Cu₂SiSe₃(010) (Cc) on a SrCN₂(011̄2) (R3̄m) substrate by r2SCAN+rVV10 → W_sep 0.96 J m-2, shortest interfacial contact distance 1.86 Å, interfacial dipole shift 3.07 eV
α-FeSi₂ on top of InGaP₂(001) by DFT (r2SCAN) → interface energy per unit area 1.68 J m-2
LiPd(101̄0) (P6̄m2) on a BeTe(110) (F4̄3m) substrate by r2SCAN+rVV10 (remark: this method failed a lab check: work of separation) → W_sep 1.64 J m-2
MoSi₂(101) (I4/mmm) on a HgCdO₂(111̄) (C2/m) substrate by r2SCAN+rVV10 → shortest interfacial contact distance 1.63 Å, interfacial dipole shift 0.82 eV
IrO₂(110) (P4₂/mnm) on a SrNiF₆(112̄0) (R3̄m) substrate by r2SCAN+rVV10 → shortest interfacial contact distance 2.01 Å, interfacial dipole shift -1.52 eV
Te-on-As or Te-on-P substitutional defect at the interface of In₀.₅Ga₀.₅P on (001) GaAs, 1.56 × 10¹⁴ atoms per square centimeter by DFT (r2SCAN) → energy to transfer the dopant from the GaAs interior to the interface -0.02 eV, energy to transfer the dopant from the In₀.₅Ga₀.₅P interior to the interface 0.01 eV, partitioning energy (bulk In₀.₅Ga₀.₅P minus bulk GaAs) -0.03 eV
Mo₃B₂(100) (P4/mbm) on an YOF(011̄2) (R3̄m) substrate by r2SCAN+rVV10 (remark: this method failed a lab check: work of separation) → W_sep 1.30 J m-2
Ta₃B₄ on top of CdS(101̄0) by r2SCAN with HSE06 band edges (remark: this method failed its lab check) → n-type barrier height 0.07 eV, p-type barrier height 2.09 eV
VSn₂ on top of ZnO(0001) by r2SCAN with HSE06 band edges (remark: this method failed its lab check) → n-type barrier height -0.86 eV, p-type barrier height 3.36 eV
Sc₃CoC₄ on top of AlGaAs₂(110) by DFT (r2SCAN) → interface energy per unit area 0.28 J m-2
YbSi₂(112̄0) (P6/mmm) on a PaAs(100) (Fm3̄m) substrate by r2SCAN+rVV10 → W_sep 1.58 J m-2, shortest interfacial contact distance 2.82 Å, ΔΦ (YbSi₂ relative to PaAs) 0.71 eV
Nb₄N₅ on top of AlN(0001) by DFT (r2SCAN) → interface energy per unit area 1.34 J m-2